First-principles data

We ran r2SCAN+rVV10 with HSE06 band edges on the R-3m KLaTe2 (0001)/P63/mmc MoTe2 (0001) heterojunction and found that its valence band lineup (KLaTe2 measured from MoTe2) is 1.09 eV and its conduction band lineup (KLaTe2 measured from MoTe2) is 1.84 eV.